DFT results

- w-aluminium nitride, scandium-hydrogen pair (Sc(Al)–H(i)), N↑ − N↓ equivalent to 0 μB at q = +1 and 1 μB at q = 0, higher-lying local minimum at q = +1: HISS (remark: one charge is never the lowest (negative U); the carrier moves to other atoms on the way, and a lower barrier may exist; one vibration describes it poorly; such barriers missed their lab check, and real ones can be far lower) classical capture barrier from the configuration-coordinate curves (electron capture at charge +1) 0.56 eV
- m-zirconium oxide, platinum at the zirconium position, N↑ − N↓ equivalent to 1 μB at q = -1 and 0 μB at q = -2, higher-lying local minimum at q = -2: DFT (r2SCAN) (remark: one charge is never the lowest (negative U); such barriers missed their lab check, and real ones can be far lower) classical capture barrier from the configuration-coordinate curves (electron capture at charge -1) 0.00 eV, Marcus capture barrier (electron capture at charge -1) 0.00 eV
- indium gallium zinc oxide (InGaZnO4) in P2/m, nitrogen-hydrogen pair (N(O)–H(i)), cation-ordered structure, O site coordinated by 2 Ga + 2 Zn, average distance 2.03 Å, total magnetic moment 1 μB for q = +1 and 0 μB for q = 0, metastable configuration for q = +1: DD-r2SCAN (remark: one charge is never the lowest (negative U); the pair isn't bound at some charges; the carrier changes its orbital on the way; such barriers missed their lab check, and real ones can be far lower) classical capture barrier from the configuration-coordinate curves (electron capture at charge +1) 0.56 eV, Marcus capture barrier (electron capture at charge +1) 0.54 eV, Marcus capture barrier (hole capture at charge 0) 0.02 eV
- alpha-Al2O3 in R-3c, vanadium (V, which isn't a vacancy) on Al's site, net spin 2 μB at charge 0 and 3 μB at charge -1: DFT (r2SCAN) (remark: such barriers missed their lab check, and real ones can be far lower) classical capture barrier from the configuration-coordinate curves (electron capture at charge 0) 0.63 eV, Marcus capture barrier (electron capture at charge 0) 0.63 eV, classical capture barrier from the configuration-coordinate curves (hole capture at charge -1) 2.49 eV, Marcus capture barrier (hole capture at charge -1) 2.33 eV
- wurtzite zinc(II) oxide in P63mc, gallium-vacancy pair (Ga(Zn)–V(O)), N↑ − N↓ equivalent to 0 μB at q = +3 and 1 μB at q = +2, higher-lying local minimum at q = +3: HISS (remark: one charge is never the lowest (negative U); the pair isn't bound at some charges; such barriers missed their lab check, and real ones can be far lower) classical capture barrier from the configuration-coordinate curves (hole capture at charge +2) 0.02 eV
- cubic yttrium(III) oxide, nitrogen at the oxygen position, spin magnetic moments of 0 and 1 μB in charge states +1 and 0, respectively: HISS (remark: one charge is never the lowest (negative U); the spin is unsure; a lower electronic state was found; the carrier changes its orbital on the way; one vibration describes it poorly; the host also self-traps holes; such barriers missed their lab check, and real ones can be far lower) classical capture barrier from the configuration-coordinate curves (hole capture at charge 0) 0.06 eV
- rutile (titania), osmium at the titanium position, spin magnetic moments of 1 and 2 μB in charge states +3 and +2, respectively: DFT (r2SCAN) (remark: depends on the cell's size; the host also self-traps holes; from an extrapolated curve; such barriers missed their lab check, and real ones can be far lower) classical capture barrier from the configuration-coordinate curves (hole capture at charge +2) 0.01 eV
- β-Si3N4 in P63/m, C on Si's site next to Hf on Si's site, net spin 1 μB at charge +1 and 0 μB at charge 0, in a metastable form at charge 0: hybrid DFT (HSE06) (remark: from an extrapolated curve; such barriers missed their lab check, and real ones can be far lower) classical capture barrier from the configuration-coordinate curves (hole capture at charge 0) 0.01 eV
- diamond cubic Si in Fd-3m, Ge on Si's site next to N on Si's site, net spin 0 μB at charge +1 and 1 μB at charge 0: DD-r2SCAN (remark: the carrier changes its orbital on the way; such barriers missed their lab check, and real ones can be far lower) classical capture barrier from the configuration-coordinate curves (hole capture at charge 0) 0.00 eV
- wurtzite gallium(III) nitride in P63mc, arsenic-nitrogen pair (As(N)–N(i)), spin magnetic moments of 0 and 1 μB in charge states +3 and +2, respectively: hybrid DFT (HSE06) (remark: it has rearranged away from the named sites; one charge is never the lowest (negative U); one vibration describes it poorly; from an extrapolated curve; such barriers missed their lab check, and real ones can be far lower) classical capture barrier from the configuration-coordinate curves (electron capture at charge +3) 0.02 eV, Marcus capture barrier (electron capture at charge +3) 0.00 eV, Marcus capture barrier (hole capture at charge +2) 0.00 eV
- 4H-carborundum, scandium-carbon pair (Sc(Si)–C(i)), quasi-cubic (k) Si site, total magnetic moment 1 μB for q = 0 and 0 μB for q = -1, metastable configuration for q = -1: HISS (remark: such barriers missed their lab check, and real ones can be far lower) classical capture barrier from the configuration-coordinate curves (electron capture at charge 0) 0.21 eV, Marcus capture barrier (electron capture at charge 0) 0.19 eV, Marcus capture barrier (hole capture at charge -1) 1.17 eV
- α-quartz silicon dioxide, zirconium-vacancy pair (Zr(Si)–V(Si)), spin magnetic moments of 1 and 0 μB in charge states +1 and 0, respectively: DD-r2SCAN (remark: from an extrapolated curve; such barriers missed their lab check, and real ones can be far lower) classical capture barrier from the configuration-coordinate curves (hole capture at charge 0) 0.15 eV
- cubic indium sesquioxide, selenium at the oxygen position, spin magnetic moments of 0 and 1 μB in charge states +6 and +5, respectively: HISS (remark: it has rearranged away from the named sites; one charge is never the lowest (negative U); an unsure charge correction; one vibration describes it poorly; the host also self-traps holes; such barriers missed their lab check, and real ones can be far lower) classical capture barrier from the configuration-coordinate curves (hole capture at charge +5) 0.58 eV